DFT results

Sc2CoRu3 in R-3m, #166 was studied in DFT-r2SCAN, where its d ln M/d ln V equals 2.02 and its bulk modulus B equals 182 GPa. Within r²SCAN+U, Cu2MnSbO4 in P-3m1, #164 is found to have a d ln M/d ln V of 0.67 and a bulk modulus B of 93.4 GPa. Within DFT-r2SCAN, GdGa6 in P4/nbm is found to have a d ln M/d ln V of 0.05 and a bulk modulus B of 67.3 GPa. VMo3Ga2C2 in P3m1 was studied in DFT-r2SCAN, where its d ln M/d ln V equals 3.96 and its bulk modulus B equals 194 GPa. Within DFT-r2SCAN, V7Ru in Im-3m, #229 is found to have a d ln M/d ln V of 10.3 and a bulk modulus B of 211 GPa. Ag2CuGaS4 in I-4, #82 was studied in DFT-r2SCAN, where its d ln M/d ln V equals 10.3 and its bulk modulus B equals 72.2 GPa. Within DFT-r2SCAN, FePtAl2 in P4/mmm, #123 is found to have a d ln M/d ln V of 1.18 and a bulk modulus B of 173 GPa. Hf2Ni3Rh3 in Pmmm, #47 was studied in DFT-r2SCAN, where its d ln M/d ln V equals 1.45 and its bulk modulus B equals 211 GPa. Ba2BiIrO6 in Fm-3m, #225 was studied in DFT-r2SCAN, where its d ln M/d ln V equals 0.07 and its bulk modulus B equals 142 GPa. VPdPt6 in P4/mmm, #123 was studied in DFT-r2SCAN, where its d ln M/d ln V equals 3.25 and its bulk modulus B equals 252 GPa. Within DFT-r2SCAN, La6PdAl2 in P-62m, #189 is found to have a d ln M/d ln V of 4.31 and a bulk modulus B of 34.6 GPa. ZrFeP in Pnma was studied in DFT-r2SCAN, where its d ln M/d ln V equals 1.68 and its bulk modulus B equals 156 GPa. Gd2CCl in R-3m, #166 was studied in DFT-r2SCAN, where its d ln M/d ln V equals 0.16 and its bulk modulus B equals 69.6 GPa. NdCo2As2 in I4/mmm, #139 was studied in DFT-r2SCAN (remark: 4f moments left out), where its d ln M/d ln V equals 0.94 and its bulk modulus B equals 112 GPa. TiAu3Al2 in P63/mmc was studied in DFT-r2SCAN, where its d ln M/d ln V equals 2.09 and its bulk modulus B equals 120 GPa. ScMn4Al8 in I4/mmm, #139 was studied in DFT-r2SCAN, where its d ln M/d ln V equals 1.60 and its bulk modulus B equals 98.2 GPa. Mn3Se2S2 in P-1, #2 was studied in DFT-r2SCAN, where its d ln M/d ln V equals 0.28 and its bulk modulus B equals 45.8 GPa. Within DFT-r2SCAN, RuNbO4 in I41md, #109 is found to have a d ln M/d ln V of 0.13 and a bulk modulus B of 251 GPa. Within DFT-r2SCAN, VCrGaN in P-3m1, #164 is found to have a d ln M/d ln V of 1.97 and a bulk modulus B of 148 GPa. Ti2IrZn in Cmcm, #63 was studied in DFT-r2SCAN, where its d ln M/d ln V equals 14.1 and its bulk modulus B equals 171 GPa. CoMn2RuN4 in P1, #1 was studied in DFT-r2SCAN, where its d ln M/d ln V equals 2.73 and its bulk modulus B equals 111 GPa. Within DFT-r2SCAN, Co5Sn7 in I4mm is found to have a d ln M/d ln V of 5.11 and a bulk modulus B of 97.7 GPa. Eu2OI2 in Ibam was studied in r²SCAN+rVV10, where its d ln M/d ln V equals 0.01 and its bulk modulus B equals 30.2 GPa. VPd6In in P4/mmm, #123 was studied in DFT-r2SCAN, where its d ln M/d ln V equals 1.82 and its bulk modulus B equals 171 GPa. Fe5Ni4 in I4/mmm was studied in DFT-r2SCAN, where its d ln M/d ln V equals 0.54 and its bulk modulus B equals 186 GPa. Within DFT-r2SCAN, HfTi2Ge in Cmcm, #63 is found to have a d ln M/d ln V of 2.00 and a bulk modulus B of 129 GPa. La5Ge3S in P63/mcm, #193 was studied in DFT-r2SCAN, where its d ln M/d ln V equals 0.56 and its bulk modulus B equals 59.4 GPa. Ta3Mn8Al in P3m1, #156 was studied in DFT-r2SCAN, where its d ln M/d ln V equals 2.48 and its bulk modulus B equals 124 GPa. Sr5Ca5Sb6 in Amm2, #38 was studied in r²SCAN+rVV10, where its d ln M/d ln V equals -0.08 and its bulk modulus B equals 35.9 GPa. Within DFT-r2SCAN, AgCrO4 in Cmcm, #63 is found to have a d ln M/d ln V of 0.53 and a bulk modulus B of 39.2 GPa. HfMnRuIr in F-43m, #216 was studied in DFT-r2SCAN, where its d ln M/d ln V equals 0.31 and its bulk modulus B equals 209 GPa. Within DFT-r2SCAN, Ti4BiSb in I4mm, #107 is found to have a d ln M/d ln V of 2.65 and a bulk modulus B of 89.9 GPa.